r²SCAN+rVV10 predicts that an Y2CrMnO6(010) slab (P21/c) (8.5 Å film) (remark: not the ground state) has an electron affinity χ of 3.77 eV. r²SCAN+rVV10 gives a sheet of CoSb2O3Br2 (P-1) (1 layer) (remark: not the ground state) an electron affinity χ of 3.92 eV. r²SCAN gives a BaPbHgO2Br2(010) slab (Cm) (8.2 Å film) an electron affinity χ of 2.20 eV. HSE06 predicts that a Sn6S2SeTe3(010) slab (C2/m) (12.9 Å film) has an electron affinity χ of 3.67 eV.